Relaxed structures from a DFT study of the N vacancy at the perfect basal screw dislocation in AlN (P63mc)

They can include metastable forms and reference structures, such as a clean host or a free molecule. Learned potentials proposed many of the starting structures, and made any amorphous part.

The defect in the dipole's cell (Al288N287, charge +1), relaxed in r2SCAN:
575
Lattice="16.2484 -14.9327 1.5532 16.1962 14.9327 -1.5536 0 0 12.4276" pbc="T T T"
N 22.73 7.17 -0.64
Al 10.132 7.765 -0.606
Al 22.729 5.277 -0.547
Al 20.935 7.772 -0.47
N 20.941 9.668 -0.453
Al 11.938 10.238 -0.46
N 20.945 4.693 -0.355
Al 11.944 5.285 -0.386
N 11.928 7.183 -0.442
N 17.333 7.178 -0.363
Al 15.537 7.766 -0.36
N 15.539 9.661 -0.366
Al 17.333 10.254 -0.358
N 15.545 4.689 -0.277
Al 17.335 5.283 -0.285
N 17.327 12.15 -0.292
Al 15.535 12.736 -0.274
N 11.928 2.195 -0.161
Al 20.935 2.797 -0.196
N 17.326 2.196 -0.11
Al 15.534 2.791 -0.126
N 15.56 -0.295 0.124
Al 17.345 0.299 0.101
N 20.968 -0.294 0.189
Al 11.958 0.293 0.163
N 3.771 2.202 0.178
Al 29.057 2.794 0.173
N 17.35 -2.782 0.291
Al 15.556 -2.193 0.269
Al 22.741 0.315 0.276
N 11.961 -2.795 0.362
Al 20.952 -2.198 0.384
N 10.199 -0.304 0.355
Al 10.176 -2.188 0.508
Al 7.442 2.793 0.514
N 10.161 -5.271 0.633
Al 22.752 -4.682 0.621
N 22.746 -2.778 0.589
N 7.439 4.69 0.576
Al 25.441 5.268 0.632
N 26.384 -5.26 0.916
Al 6.537 -4.667 0.938
Al 9.225 5.275 0.949
N 9.214 7.178 0.931
Al 23.643 7.771 0.887
N 6.524 -2.77 0.964
Al 26.403 -2.212 1.036
N 23.651 4.704 1.021
N 26.384 -0.279 1.117
N 20.028 7.184 1.1
Al 12.84 7.765 1.118
N 12.842 9.66 1.099
Al 20.028 10.258 1.116
N 28.181 -2.794 1.181
Al 4.733 -2.195 1.172
N 9.178 2.192 1.236
Al 23.576 2.834 1.222
N 12.85 4.691 1.194
Al 20.025 5.292 1.194
N 14.635 7.178 1.193
Al 18.231 7.771 1.181
N 18.235 9.666 1.187
Al 14.637 10.248 1.186
Al 6.481 0.329 1.302
N 18.238 4.694 1.277
Al 14.642 5.281 1.26
N 14.631 12.146 1.262
Al 18.229 12.741 1.269
N 4.72 -0.298 1.37
N 31.775 -0.298 1.421
Al 28.165 0.294 1.357
N 14.63 2.197 1.443
N 20.011 2.2 1.39
Al 12.841 2.795 1.378
Al 18.221 2.796 1.419
Al 1.118 0.3 1.452
N 14.64 -12.743 1.664
Al 18.239 -12.135 1.693
N 12.874 -0.3 1.732
N 18.255 -0.295 1.678
Al 14.652 0.297 1.658
Al 20.036 0.306 1.694
N 28.099 2.196 1.699
N 18.253 -10.237 1.837
N 14.658 -2.787 1.838
Al 18.251 -2.195 1.837
Al 4.681 2.808 1.774
N 12.867 -10.25 1.921
Al 14.664 -9.651 1.851
Al 20.045 -9.641 1.924
N 14.653 -7.757 1.916
Al 18.25 -7.163 1.929
N 18.254 -5.267 1.92
Al 14.657 -4.681 1.919
N 20.044 -2.784 1.934
Al 12.866 -2.195 1.887
Al 9.222 0.279 1.9
N 6.435 2.181 1.933
Al 26.349 2.862 1.947
N 20.045 -7.747 2.013
Al 12.861 -7.163 1.99
N 12.863 -5.274 2.003
Al 20.048 -4.683 1.992
N 23.711 -0.285 1.96
N 9.238 -2.775 2.106
N 26.38 4.723 2.15
Al 6.503 5.271 2.119
N 9.24 -7.768 2.18
Al 23.667 -7.171 2.229
N 23.675 -5.265 2.196
Al 9.248 -4.672 2.202
Al 23.669 -2.192 2.155
N 7.455 -5.263 2.468
Al 25.467 -4.683 2.458
N 25.457 -2.772 2.535
Al 7.455 -2.182 2.505
N 10.158 4.688 2.549
N 22.725 7.187 2.472
Al 10.133 7.762 2.501
Al 22.713 5.304 2.584
Al 20.928 7.779 2.638
Al 11.936 10.241 2.645
N 3.823 -2.78 2.725
N 7.501 -0.288 2.711
Al 25.426 0.281 2.723
Al 11.945 5.284 2.72
N 11.93 7.181 2.664
N 17.332 7.18 2.743
Al 15.536 7.767 2.745
N 15.538 9.663 2.739
N 20.938 9.672 2.653
Al 17.332 10.255 2.748
Al 29.091 -2.197 2.762
N 22.628 2.182 2.803
Al 10.153 2.801 2.777
N 15.542 4.689 2.829
N 20.928 4.708 2.755
Al 17.332 5.285 2.821
N 17.327 12.151 2.813
Al 15.535 12.738 2.832
N 29.078 -0.296 2.896
N 11.929 2.194 2.946
Al 20.876 2.813 2.922
N 2.024 -0.294 2.979
Al 3.807 0.312 2.971
Al 30.867 0.293 2.988
N 17.321 2.198 2.996
Al 15.531 2.792 2.98
N 17.336 -12.735 3.221
Al 15.551 -12.142 3.233
N 15.559 -0.295 3.23
Al 17.343 0.299 3.206
N 20.938 -0.306 3.299
Al 11.958 0.293 3.269
N 3.771 2.202 3.284
Al 29.05 2.796 3.278
N 15.559 -10.245 3.388
Al 17.352 -9.647 3.398
N 17.349 -2.783 3.397
Al 15.556 -2.193 3.375
Al 22.693 0.315 3.385
N 25.371 2.19 3.443
N 20.954 -10.226 3.477
Al 11.977 -9.633 3.505
N 17.348 -7.753 3.474
Al 15.555 -7.164 3.47
N 15.556 -5.27 3.473
Al 17.35 -4.68 3.465
N 11.961 -2.796 3.469
Al 20.946 -2.205 3.491
N 10.199 -0.304 3.462
N 11.955 -7.746 3.553
Al 20.955 -7.167 3.583
N 20.961 -5.267 3.562
Al 11.958 -4.686 3.565
Al 10.176 -2.188 3.615
Al 7.442 2.792 3.62
Al 10.156 -7.165 3.719
N 10.161 -5.27 3.739
Al 22.753 -4.678 3.724
N 22.743 -2.774 3.693
N 7.439 4.688 3.683
Al 25.436 5.297 3.746
N 22.75 -7.76 3.756
N 26.386 -5.269 4.022
Al 6.535 -4.665 4.045
N 9.214 7.174 4.038
Al 23.64 7.783 3.999
N 6.524 -2.768 4.07
Al 26.397 -2.199 4.133
N 23.656 4.69 4.113
Al 9.225 5.273 4.055
Al 23.639 2.796 4.217
N 20.025 7.189 4.21
Al 12.841 7.763 4.223
N 12.844 9.657 4.204
Al 20.028 10.258 4.224
N 28.183 -2.795 4.285
Al 4.733 -2.194 4.279
N 26.412 -0.307 4.253
N 9.178 2.192 4.343
N 12.85 4.689 4.301
Al 20.017 5.299 4.307
N 14.636 7.177 4.3
Al 18.228 7.773 4.289
N 18.234 9.667 4.293
Al 14.638 10.247 4.292
Al 6.481 0.328 4.409
N 18.231 4.695 4.385
Al 14.642 5.28 4.367
N 14.636 12.143 4.369
Al 18.23 12.741 4.375
N 4.719 -0.298 4.476
N 31.775 -0.296 4.523
Al 28.174 0.286 4.474
N 19.987 2.197 4.506
Al 12.841 2.794 4.485
Al 18.207 2.798 4.532
Al 1.119 0.3 4.557
N 14.629 2.197 4.551
N 14.635 -12.739 4.763
Al 18.239 -12.135 4.798
N 12.873 -0.299 4.839
N 18.243 -0.298 4.788
Al 14.651 0.296 4.766
Al 20.02 0.304 4.804
N 28.135 2.189 4.814
N 18.252 -10.236 4.943
N 14.658 -2.786 4.945
Al 18.247 -2.197 4.944
Al 4.681 2.808 4.88
N 12.869 -10.246 5.026
Al 14.664 -9.651 4.959
Al 20.045 -9.641 5.03
N 14.653 -7.756 5.023
Al 18.249 -7.164 5.036
N 18.252 -5.268 5.027
Al 14.657 -4.68 5.026
N 20.04 -2.788 5.042
Al 12.865 -2.195 4.994
Al 9.222 0.279 5.008
N 6.436 2.181 5.041
Al 26.372 2.809 5.012
N 20.044 -7.747 5.119
Al 12.862 -7.16 5.101
N 12.863 -5.272 5.112
Al 20.047 -4.685 5.098
N 23.716 -0.294 5.054
N 9.238 -2.774 5.213
N 26.374 4.687 5.237
Al 6.503 5.27 5.225
N 9.235 -7.747 5.294
Al 23.667 -7.173 5.334
N 23.675 -5.268 5.299
Al 9.248 -4.671 5.309
Al 23.672 -2.197 5.256
N 7.453 -5.254 5.577
Al 25.468 -4.686 5.559
N 25.457 -2.781 5.638
Al 7.455 -2.183 5.612
N 22.726 7.178 5.576
Al 10.134 7.757 5.605
N 10.157 4.688 5.657
Al 22.721 5.284 5.675
Al 20.932 7.776 5.746
Al 11.938 10.234 5.75
N 3.824 -2.78 5.832
N 7.501 -0.288 5.818
Al 25.441 0.265 5.824
Al 11.945 5.282 5.827
N 11.931 7.178 5.77
N 15.54 9.66 5.845
N 20.939 9.671 5.761
Al 29.094 -2.204 5.866
N 22.65 2.174 5.867
Al 10.153 2.801 5.885
N 15.541 4.689 5.937
N 20.93 4.704 5.858
Al 17.331 5.286 5.931
N 17.332 7.18 5.852
Al 15.537 7.766 5.853
Al 17.333 10.254 5.855
N 17.33 12.149 5.921
Al 15.54 12.735 5.937
N 29.094 -0.306 6.008
Al 20.894 2.807 6.014
N 2.025 -0.294 6.084
Al 3.807 0.312 6.077
Al 30.876 0.291 6.096
N 11.929 2.195 6.054
N 17.316 2.197 6.109
Al 15.528 2.792 6.09
N 17.336 -12.734 6.326
Al 15.549 -12.142 6.336
N 15.555 -0.296 6.338
Al 17.338 0.298 6.316
N 20.94 -0.307 6.402
Al 11.958 0.293 6.377
N 3.772 2.203 6.391
Al 29.061 2.79 6.382
N 15.559 -10.246 6.495
Al 17.352 -9.648 6.505
N 17.347 -2.784 6.505
Al 15.554 -2.193 6.483
Al 22.698 0.316 6.469
N 25.389 2.182 6.54
N 20.954 -10.226 6.583
Al 11.967 -9.645 6.609
N 17.348 -7.753 6.581
Al 15.555 -7.164 6.578
N 15.556 -5.271 6.58
Al 17.349 -4.681 6.573
N 11.962 -2.794 6.577
Al 20.947 -2.207 6.594
N 10.199 -0.303 6.569
N 11.951 -7.753 6.66
Al 20.955 -7.169 6.689
N 20.959 -5.27 6.668
Al 11.959 -4.684 6.674
Al 10.176 -2.188 6.722
Al 7.442 2.793 6.728
Al 10.157 -7.159 6.829
N 10.162 -5.266 6.848
Al 22.752 -4.683 6.826
N 22.741 -2.78 6.795
N 7.439 4.69 6.791
Al 25.443 5.279 6.839
N 22.75 -7.762 6.862
N 26.388 -5.276 7.126
N 9.215 7.177 7.147
Al 23.642 7.773 7.102
Al 6.535 -4.663 7.154
N 6.523 -2.767 7.179
Al 26.401 -2.213 7.227
N 23.66 4.683 7.212
Al 9.226 5.274 7.163
Al 23.657 2.79 7.279
N 20.027 7.186 7.317
Al 12.842 7.759 7.33
N 12.847 9.652 7.31
Al 20.029 10.257 7.332
N 28.187 -2.804 7.392
Al 4.732 -2.194 7.386
N 26.425 -0.323 7.355
N 12.851 4.69 7.409
Al 20.023 5.294 7.411
N 14.637 7.175 7.408
Al 18.231 7.771 7.397
N 18.234 9.666 7.401
Al 14.642 10.243 7.399
Al 6.481 0.329 7.516
N 9.178 2.193 7.45
N 18.235 4.694 7.492
Al 14.643 5.279 7.476
N 14.643 12.138 7.475
Al 18.23 12.74 7.483
N 4.719 -0.297 7.584
N 31.784 -0.299 7.63
Al 28.186 0.275 7.577
N 20 2.196 7.608
Al 12.841 2.795 7.594
Al 18.216 2.796 7.638
Al 1.124 0.3 7.664
N 14.63 2.197 7.662
N 14.647 -12.741 7.873
Al 18.24 -12.135 7.904
N 12.873 -0.299 7.947
N 18.247 -0.298 7.894
Al 14.651 0.297 7.875
Al 20.025 0.303 7.906
N 28.146 2.178 7.92
Al 4.68 2.809 7.987
N 12.869 -10.25 8.132
N 18.252 -10.237 8.05
Al 14.663 -9.652 8.065
Al 20.045 -9.642 8.137
N 14.653 -7.758 8.13
Al 18.249 -7.164 8.143
N 18.252 -5.269 8.134
Al 14.656 -4.682 8.134
N 14.657 -2.787 8.054
N 20.04 -2.789 8.147
Al 12.865 -2.194 8.102
Al 18.247 -2.197 8.05
Al 9.222 0.279 8.115
N 6.435 2.182 8.148
Al 26.382 2.797 8.092
N 20.045 -7.748 8.226
Al 12.861 -7.165 8.206
N 12.863 -5.275 8.22
Al 20.046 -4.687 8.204
N 23.722 -0.305 8.153
N 9.237 -2.774 8.321
N 26.376 4.673 8.343
Al 6.503 5.272 8.334
N 9.239 -7.76 8.399
Al 23.666 -7.177 8.439
N 23.672 -5.273 8.404
Al 9.248 -4.672 8.417
Al 23.672 -2.208 8.354
N 7.454 -5.261 8.682
Al 25.466 -4.7 8.658
N 25.455 -2.799 8.732
Al 7.455 -2.182 8.72
N 22.73 7.171 8.682
Al 10.133 7.763 8.715
N 10.157 4.689 8.765
Al 22.727 5.276 8.774
N 3.824 -2.781 8.94
N 7.501 -0.288 8.926
Al 25.448 0.245 8.894
Al 11.945 5.284 8.934
N 11.93 7.183 8.878
Al 20.935 7.771 8.852
N 20.94 9.667 8.868
Al 11.947 10.224 8.858
Al 29.104 -2.213 8.968
N 22.666 2.168 8.974
Al 10.153 2.802 8.992
N 15.545 4.688 9.046
N 20.937 4.7 8.963
Al 17.336 5.283 9.038
N 17.333 7.178 8.959
Al 15.538 7.764 8.961
N 15.539 9.659 8.954
Al 17.334 10.253 8.963
N 17.329 12.149 9.029
Al 15.538 12.734 9.047
N 29.11 -0.315 9.11
Al 20.908 2.804 9.116
N 2.025 -0.294 9.194
Al 3.807 0.312 9.185
Al 30.886 0.288 9.201
N 11.928 2.195 9.161
N 17.328 2.197 9.218
Al 15.535 2.791 9.198
N 17.342 -12.735 9.433
Al 15.557 -12.143 9.442
N 15.559 -0.295 9.446
Al 17.344 0.298 9.423
N 20.945 -0.31 9.505
Al 11.958 0.294 9.484
N 3.772 2.203 9.499
Al 29.076 2.786 9.477
N 15.559 -10.246 9.602
Al 17.353 -9.648 9.612
N 17.35 -2.783 9.613
Al 15.556 -2.193 9.59
Al 22.701 0.311 9.556
N 25.404 2.159 9.65
N 20.954 -10.225 9.691
Al 11.968 -9.65 9.715
N 17.348 -7.753 9.689
Al 15.555 -7.165 9.685
N 15.557 -5.271 9.688
Al 17.35 -4.68 9.68
N 11.961 -2.796 9.684
Al 20.946 -2.209 9.697
N 10.199 -0.304 9.676
N 11.951 -7.759 9.768
Al 20.954 -7.169 9.797
N 20.958 -5.27 9.776
Al 11.958 -4.687 9.781
Al 10.176 -2.188 9.829
Al 7.442 2.793 9.835
Al 10.157 -7.167 9.935
Al 22.751 -4.689 9.93
N 22.739 -2.787 9.895
N 7.439 4.69 9.898
Al 25.444 5.269 9.942
N 22.751 -7.758 9.972
N 10.161 -5.272 9.955
N 26.386 -5.262 10.239
Al 23.644 7.768 10.208
Al 6.536 -4.667 10.26
N 6.524 -2.77 10.286
Al 26.419 -2.262 10.299
N 23.664 4.679 10.319
Al 9.225 5.276 10.27
N 9.214 7.18 10.253
N 26.457 -0.376 10.397
Al 23.675 2.788 10.383
N 20.029 7.182 10.424
Al 12.842 7.761 10.441
N 12.845 9.655 10.425
Al 20.03 10.256 10.438
N 28.201 -2.817 10.496
Al 4.733 -2.195 10.494
N 12.851 4.692 10.516
Al 20.03 5.289 10.517
N 14.636 7.176 10.515
Al 18.233 7.77 10.504
N 18.235 9.665 10.509
Al 14.64 10.244 10.508
Al 6.481 0.329 10.624
N 9.178 2.193 10.557
N 18.243 4.691 10.6
Al 14.643 5.28 10.582
N 14.636 12.141 10.584
Al 18.23 12.74 10.591
N 4.719 -0.298 10.691
N 31.778 -0.3 10.743
Al 28.204 0.261 10.671
N 20.028 2.193 10.721
Al 12.841 2.796 10.7
Al 18.232 2.793 10.747
Al 1.121 0.299 10.774
N 14.63 2.197 10.766
N 14.657 -12.744 10.978
Al 18.24 -12.136 11.013
N 18.256 -0.296 11.002
Al 14.652 0.297 10.981
Al 20.039 0.3 11.016
N 28.173 2.161 11.018
N 12.874 -0.299 11.053
Al 4.681 2.809 11.095
N 12.868 -10.256 11.241
N 18.252 -10.237 11.158
Al 14.664 -9.653 11.172
Al 20.045 -9.641 11.245
N 14.652 -7.759 11.238
Al 18.25 -7.163 11.25
N 18.254 -5.267 11.242
Al 14.656 -4.682 11.24
N 14.657 -2.787 11.16
Al 12.865 -2.194 11.208
Al 18.251 -2.196 11.158
Al 9.222 0.28 11.222
Al 26.429 2.767 11.152
N 20.045 -7.747 11.334
Al 12.86 -7.168 11.313
N 12.862 -5.277 11.327
Al 20.049 -4.683 11.314
N 20.046 -2.783 11.258
N 23.711 -0.324 11.256
N 6.435 2.181 11.255
N 9.238 -2.775 11.428
Al 6.504 5.273 11.44
N 9.242 -7.77 11.507
Al 23.668 -7.168 11.549
N 23.677 -5.256 11.515
Al 9.248 -4.673 11.523
Al 23.648 -2.233 11.459
N 26.369 4.637 11.454
N 7.456 -5.265 11.789
Al 25.471 -4.679 11.777
N 25.463 -2.745 11.847
Al 7.455 -2.182 11.827
Al 25.463 -0.016 11.908
N 10.157 4.689 11.871
N 3.824 -2.782 12.047
N 7.501 -0.288 12.032
Al 29.095 -2.211 12.081
N 22.752 2.183 12.126
Al 10.153 2.802 12.098
N 29.086 -0.313 12.228
N 2.024 -0.295 12.302
Al 3.807 0.312 12.292
Al 30.872 0.289 12.313
N 17.338 -12.736 12.543
Al 15.553 -12.144 12.555
N 15.559 -10.248 12.71
Al 17.352 -9.648 12.719
N 20.954 -10.225 12.798
Al 11.968 -9.654 12.823
N 17.348 -7.753 12.795
Al 15.555 -7.164 12.791
N 15.557 -5.271 12.794
Al 17.351 -4.679 12.787
N 11.947 -7.764 12.875
Al 20.955 -7.168 12.904
N 20.961 -5.268 12.883
Al 11.958 -4.685 12.886
Al 10.156 -7.164 13.041
N 22.751 -7.756 13.077
